r2SCAN meta-GGA predicts that OsBa2OF6 [Cc, No. 9] has a conduction-band effective mass along c of 0.17 mₑ.
r2SCAN+U gives orthorhombic VCaO3 an electron effective mass along a of 0.65 mₑ, a conduction-band effective mass along c of 0.86 mₑ and an electron m* (∥ b) of 5.5 mₑ.
r2SCAN+U predicts that UBe2Ba2O6 [R-3m, No. 166] has an electron effective mass in the ab plane of 3.0 mₑ and a conduction-band effective mass along c of 4.3 mₑ.
r2SCAN meta-GGA gives Bi2Ga2Al2O9 [Pbam] a conduction-band effective mass along c of 0.49 mₑ, an electron effective mass along a of 0.50 mₑ and an electron m* (∥ b) of 1.3 mₑ.
r2SCAN+U gives 15R-MnBaO3 an electron effective mass in the ab plane of 3.8 mₑ.
r2SCAN+rVV10 predicts that NpCu3Rb2F12 [C2, No. 5] has an electron effective mass along a of 3.8 mₑ and an electron m* (∥ b) of 4.8 mₑ.
r2SCAN meta-GGA predicts that BeAg2GeS4 [I-4, No. 82] has an electron effective mass in the ab plane of 0.26 mₑ and a conduction-band effective mass along c of 0.26 mₑ.
r2SCAN+rVV10 gives CrRbP2Se3S4 [C2, No. 5] an electron m* (∥ b) of 1.8 mₑ, a CB effective mass m_e* at 11° from the a* direction of 7.0 mₑ and an electron mass 11° off the c-axis of 12 mₑ.